According to r2SCAN+rVV10, monoclinic InSe2 (C2/m) has a calculated minimum vertical gap between the valence and conduction bands of 0.79 eV.
At the HSE06 level, orthorhombic In2Zn16O19 (Immm) shows a calculated minimum vertical gap between the valence and conduction bands of 2.31 eV.
At the HSE06 level, monoclinic AlCsTe2 (C2/m) shows a calculated minimum vertical gap between the valence and conduction bands of 2.89 eV and a calculated Eg^SOC of 2.57 eV.
At the HSE06 level, monoclinic TiPbGeO6 (P2_1/c) shows a calculated minimum vertical gap between the valence and conduction bands of 3.11 eV.
According to HSE06, orthorhombic GaMnO3 (Ibca) has a calculated minimum vertical gap between the valence and conduction bands of 3.29 eV.
According to HSE06, hexagonal Ag2Li7As3 (P6_3cm) has a calculated minimum vertical gap between the valence and conduction bands of 0.26 eV and a calculated Eg^SOC of 0.19 eV.
According to r2SCAN, TlBaPtTaO6 (F-43m) has a calculated minimum vertical gap between the valence and conduction bands of 0.63 eV and a calculated Eg^SOC of 0.63 eV.
According to HSE06, tetragonal tribarium silicate (I4/mcm) has a calculated minimum vertical gap between the valence and conduction bands of 5.07 eV, a ρ of 5.76 g/cm³ and an energy above the lowest-energy combination of other phases of -1 meV atom⁻¹.
According to HSE06, hexagonal NbKO2 (P6_3/mmc) has a calculated minimum vertical gap between the valence and conduction bands of 2.27 eV.
According to HSE06, rhombohedral Al3DyC3 (R3m) (remark: 4f levels left out) has a calculated minimum vertical gap between the valence and conduction bands of 1.88 eV and a calculated Eg^SOC of 1.20 eV.
According to HSE06, Sr3MgZnAs2Se2 (R3m) has a calculated minimum vertical gap between the valence and conduction bands of 1.81 eV and a calculated Eg^SOC of 1.71 eV.
According to HSE06, Li2Al2SiAs4 (Pnma) has a calculated minimum vertical gap between the valence and conduction bands of 1.98 eV.
According to HSE06, CsHf2N3 (Cmc21) has a calculated minimum vertical gap between the valence and conduction bands of 3.19 eV.
In the lab, CuI (F-43m) shows a band gap of 2.95 eV (298 K) and a band gap of 3.0 eV. At the r2SCAN level, CuI (Pnma) shows a calculated minimum vertical gap between the valence and conduction bands of 1.81 eV and a calculated Eg^SOC of 1.69 eV.
According to HSE06, monoclinic InTeI (P2_1/c) has a calculated minimum vertical gap between the valence and conduction bands of 2.41 eV.
According to HSE06, orthorhombic ScO4I (Pnma) has a calculated minimum vertical gap between the valence and conduction bands of 3.33 eV.